First-principles data

compound	space group	system	method	remark	result
hexagonal WC	No. 187	diffusion of interstitial tin	optB86b-vdW on r²SCAN geometries	not checked against measurements	activation energy for migration within the (001) plane 2.67 eV; dissolution energy of Sn at the rate-limiting saddle point (reference: bulk tin) 16.24 eV
cubic TiC	No. 225	vacancy-mediated cadmium diffusion, occupying the Ti lattice site, associated with a missing Ti atom	optB86b-vdW on r²SCAN geometries	not checked against measurements; a lower path may be missing; activation energies built on it missed their lab check	migration barrier in all three dimensions 4.69 eV; highest transition-state energy among the impurity hops, referenced to the ground-state impurity–vacancy complex 4.47 eV
diffusion of the pair of substitutional C and a vacancy on Si sites along the coincidence interface of tetragonal WSi2(110) with Ti-terminated TiN(111)	-	surface cell ratio 4:9, misorientation 0.2°, ε1 = 1.2% and ε2 = 0.4% in TiN	PBEsol	the same calculation in r2SCAN missed its lab check; an idealized interface	migration energy barrier in the [-111] direction 2.13 eV; migration energy in the plane, orthogonal to [-111] 2.13 eV; lowest-direction migration energy relative to bulk 0.20 eV; migration barrier in the easiest direction minus the bulk's, plus the segregation energy -1.01 eV
zincblende InP	-	diffusion of interstitial nickel, path: the lowest for long-range travel, charge 0	HSE06	-	migration energy 0.79 eV
VN	P-6m2	Au migration by the vacancy mechanism, on N's site, paired with a vacancy of N	PBEsol on r²SCAN geometries	not checked against measurements; an upper bound; activation energies built on it missed their lab check	activation energy for migration within the (001) plane 3.67 eV; upper limit on the migration energy for diffusion in all three dimensions 3.73 eV; highest transition-state energy among the impurity hops, referenced to the ground-state impurity–vacancy complex 1.65 eV
trigonal Nb2N	No. 162	vacancy-mediated sodium diffusion, occupying the Nb lattice site, associated with a missing Nb atom	PBEsol on r²SCAN geometries	not checked against measurements; activation energies built on it missed their lab check	activation energy for migration within the (001) plane 3.72 eV; upper limit on the migration energy for diffusion in all three dimensions 3.96 eV; highest transition-state energy among the impurity hops, referenced to the ground-state impurity–vacancy complex 1.47 eV
diffusion of the Si self-interstitial along the coincidence interface of B20 CoSi(001) with bcc Ta(110)	-	commensurate 6:15 supercell, rotated 1°, with Ta strained 2.7%/-3.2%	RPBE	the same calculation in r2SCAN missed its lab check; an idealized interface; not relaxed in its magnetic state; the interface was relaxed in a higher electronic state	migration energy barrier in the [100] direction 1.54 eV; migration energy barrier in the [010] direction 1.54 eV
IrSi	Pnma	Be migration by the interstitial mechanism, axes b < a < c	r2SCAN	not checked against measurements	migration barrier in all three dimensions 1.64 eV; dissolution energy of Be at the rate-limiting saddle point (reference: bulk beryllium) 1.54 eV
diffusion of the pair of substitutional S and a vacancy on Ru sites along the Σ9 (221)[1-10] symmetric tilt grain boundary in CsCl-type RuAl	-	-	PBEsol	not checked against measurements; a path might leave an antisite behind	migration energy barrier in the [1-10] direction 1.79 eV; migration energy barrier in the [11-4] direction 3.06 eV
cubic HfC	No. 225	diffusion of interstitial silver	r2SCAN	not checked against measurements	migration barrier in all three dimensions 2.41 eV; dissolution energy of Ag at the rate-limiting saddle point (reference: bulk silver) 10.94 eV; true interstitial energy above the ground-state configuration on a host lattice site 1.34 eV; interstitial migration energy Em along a path that never takes a substitutional site 1.07 eV
orthorhombic RhSi	No. 62	diffusion of interstitial molybdenum, short axis b, intermediate axis a, long axis c	PBEsol on r²SCAN geometries	not checked against measurements	diffusion barrier along [010] 0.93 eV; migration barrier in all three dimensions 1.55 eV; dissolution energy of Mo at the rate-limiting saddle point (reference: bulk molybdenum) 5.21 eV; true interstitial energy above the ground-state configuration on a host lattice site 0.64 eV; interstitial migration energy Em along a path that never takes a substitutional site 1.10 eV
diffusion of the Ni self-interstitial along the coincidence interface of NiAl(110) with N-terminated wurtzite AlN(000-1)	-	surface cell ratio 8:11, misorientation 12.4°, ε1 = 3.7% and ε2 = -2.7% in AlN	r2SCAN	this method missed its lab check; an idealized interface; may depend on the cell's width	migration energy barrier in the [1-10] direction 1.37 eV
fluorite CaF2	-	diffusion of interstitial chromium, path: the lowest for long-range travel, charge +1	HSE06	depends on the cell's size; not checked against measurements	migration energy 1.52 eV; volume of migration, defined as +∂Em/∂p 14.8 Å3
trigonal Al3Ni2	No. 164	vacancy-mediated zinc diffusion, occupying the Al lattice site, associated with a missing Al atom	optB86b-vdW on r²SCAN geometries	not checked against measurements; an upper bound; activation energies built on it missed their lab check	activation energy for migration within the (001) plane 0.63 eV; upper limit on the migration energy for diffusion in all three dimensions 0.97 eV; highest transition-state energy among the impurity hops, referenced to the ground-state impurity–vacancy complex 0.51 eV
diffusion of the B interstitial or interstitialcy along the Σ5 (310)[001] symmetric tilt grain boundary in diamond-cubic Si	-	defect charge state +1	r2SCAN	not checked against measurements; no finite-size charge correction	migration energy barrier in the [001] direction 0.86 eV; migration energy barrier in the [1-30] direction 0.81 eV; lowest-direction migration energy relative to bulk 0.07 eV
cubic ZrN	No. 225	diffusion of interstitial indium	optB86b-vdW on r²SCAN geometries	not checked against measurements	migration barrier in all three dimensions 2.70 eV; dissolution energy of In at the rate-limiting saddle point (reference: bulk indium) 14.82 eV; true interstitial energy above the ground-state configuration on a host lattice site 2.12 eV; interstitial migration energy Em along a path that never takes a substitutional site 0.58 eV
cubic NiSi2	No. 225	vacancy-mediated tungsten diffusion, occupying the Ni lattice site, associated with a missing Ni atom	PBEsol on r²SCAN geometries	not checked against measurements; activation energies built on it missed their lab check	migration barrier in all three dimensions 3.35 eV; highest transition-state energy among the impurity hops, referenced to the ground-state impurity–vacancy complex 3.35 eV
hexagonal Hf	No. 194	vacancy-mediated molybdenum diffusion, occupying the Hf lattice site, associated with a missing Hf atom	RPBE on r²SCAN geometries	not checked against measurements	activation energy for migration within the (001) plane 0.61 eV; upper limit on the migration energy for diffusion in all three dimensions 0.66 eV; highest transition-state energy among the impurity hops, referenced to the ground-state impurity–vacancy complex 0.61 eV; binding energy of the solute–vacancy pair (positive values mean binding) 0.13 eV
diffusion of the interstitial F along the (112)[1-10] symmetric tilt grain boundary in θ-CuAl2	-	-	r2SCAN	not checked against measurements	migration energy barrier in the [1-10] direction 1.68 eV; migration energy barrier in the [11-1] direction 1.54 eV; lowest-direction migration energy relative to bulk 1.28 eV; migration barrier in the easiest direction minus the bulk's, plus the segregation energy 0.91 eV
zincblende ZnS	No. 216	diffusion of zinc-site beryllium via zinc vacancies, path: the lowest for long-range travel, charge -2	r2SCAN	not checked against measurements	migration energy 1.65 eV; volume of migration, defined as +∂Em/∂p 5.4 Å3; biaxial strain sensitivity of the activation energy for migration, (001) plane, tension positive, signed minimum over orientations -60 meV/%; highest slope of migration energy vs. tensile biaxial strain in the (001) plane among hop orientations 19 meV/%; lower limit over orientations of the slope of hopping barrier versus tensile strain, uniaxial loading along [110] -47 meV/%; largest (most positive) strain coefficient of the migration energy among orientations, under uniaxial tension along [110] 25 meV/%
Ta2AlC	P63/mmc	Si migration by the vacancy mechanism, on Al's site, paired with a vacancy of Al	PBEsol on r²SCAN geometries	not checked against measurements; activation energies built on it missed their lab check	activation energy for migration within the (001) plane 0.74 eV; highest transition-state energy among the impurity hops, referenced to the ground-state impurity–vacancy complex 0.54 eV
C-type Sc2O3	-	diffusion of interstitial indium, path: the lowest for long-range travel, charge +1	HSE06	not checked against measurements	migration energy 1.36 eV
orthorhombic TiSi2	No. 63	vacancy-mediated iridium diffusion, substituting for Ti, with an Ti vacancy partner, cell setting a < c < b	optB86b-vdW on r²SCAN geometries	not checked against measurements; activation energies built on it missed their lab check	diffusion barrier along [100] 3.91 eV; upper-bound migration barrier for diffusion in the (010) plane 4.44 eV; upper limit on the migration energy for diffusion in all three dimensions 5.98 eV; highest transition-state energy among the impurity hops, referenced to the ground-state impurity–vacancy complex 3.91 eV
orthorhombic ZrSi2	No. 63	vacancy-mediated tantalum diffusion, replacing Zr, paired with a vacancy on the Zr sublattice, axis lengths c < a < b	r2SCAN	not checked against measurements; activation energies built on it missed their lab check	activation energy for migration within the (010) plane 5.24 eV; upper limit on the migration energy for diffusion in all three dimensions 5.86 eV; highest transition-state energy among the impurity hops, referenced to the ground-state impurity–vacancy complex 5.24 eV
cubic HfN	No. 225	vacancy-mediated lanthanum diffusion, occupying the Hf lattice site, associated with a missing Hf atom	r2SCAN	not checked against measurements; activation energies built on it missed their lab check	migration barrier in all three dimensions 4.46 eV; highest transition-state energy among the impurity hops, referenced to the ground-state impurity–vacancy complex 3.52 eV
diffusion of the pair of substitutional Cu and a vacancy on Rh sites along the Σ3 (111)[1-10] symmetric tilt grain boundary in CsCl-type RhAl	-	-	r2SCAN	not checked against measurements; a path might leave an antisite behind	migration energy barrier in the [1-10] direction 2.12 eV; migration energy barrier in the [11-2] direction 2.12 eV; lowest-direction migration energy relative to bulk -1.41 eV; migration barrier in the easiest direction minus the bulk's, plus the segregation energy -2.40 eV
c-BN	-	diffusion of interstitial palladium, path: the lowest for long-range travel, charge 0	HSE06	not checked against measurements	migration energy 2.27 eV; volume of migration, defined as +∂Em/∂p 0.0 Å3; biaxial strain sensitivity of the activation energy for migration, (001) plane, tension positive, signed minimum over orientations -54 meV/%; highest slope of migration energy vs. tensile biaxial strain in the (001) plane among hop orientations 57 meV/%; lower limit over orientations of the slope of hopping barrier versus tensile strain, uniaxial loading along [110] -98 meV/%; largest (most positive) strain coefficient of the migration energy among orientations, under uniaxial tension along [110] 95 meV/%
diffusion of the pair of substitutional S and a vacancy on Ni sites along the Σ7 (321)[-111] symmetric tilt grain boundary in CsCl-type NiAl	-	-	PBEsol	not checked against measurements	migration energy barrier in the [-111] direction 1.86 eV; migration energy barrier in the [1-45] direction 2.09 eV; lowest-direction migration energy relative to bulk -0.84 eV; migration barrier in the easiest direction minus the bulk's, plus the segregation energy -2.31 eV
cubic W	No. 223	diffusion of interstitial lithium	optB86b-vdW on r²SCAN geometries	not checked against measurements; activation energies built on it missed their lab check	migration barrier in all three dimensions 0.27 eV
diffusion of the pair of substitutional Mg and a vacancy on Si sites along the (211) twin boundary in C11b WSi2	-	-	PBEsol	not checked against measurements	migration energy barrier in the [1-20] direction 2.01 eV; migration energy barrier in the [21-5] direction 2.01 eV; lowest-direction migration energy relative to bulk 1.19 eV
hexagonal MoP	No. 187	vacancy-mediated calcium diffusion, occupying the Mo lattice site, associated with a missing Mo atom	PBEsol on r²SCAN geometries	not checked against measurements; a structure wasn't relaxed in its final electronic state; activation energies built on it missed their lab check	activation energy for migration within the (001) plane 4.11 eV; upper limit on the migration energy for diffusion in all three dimensions 5.70 eV; highest transition-state energy among the impurity hops, referenced to the ground-state impurity–vacancy complex 1.41 eV
cubic AlOs	No. 221	vacancy-mediated cobalt diffusion, occupying the Os lattice site, associated with a missing Os atom	PBEsol on r²SCAN geometries	not checked against measurements; an upper bound; activation energies built on it missed their lab check	migration barrier in all three dimensions 2.94 eV; highest transition-state energy among the impurity hops, referenced to the ground-state impurity–vacancy complex 2.93 eV